{"formula": "rhombohedral intermetallic Fe6RhPd12", "sg": "#148", "xc": "DFT-r2SCAN", "volume per atom [Å3/atom]": 14.2}
{"formula": "monoclinic cadmium platinum plutonium oxide (Cd2PtPuO6)", "sg": "#12", "xc": "DFT-r2SCAN", "volume per atom [Å3/atom]": 13.7}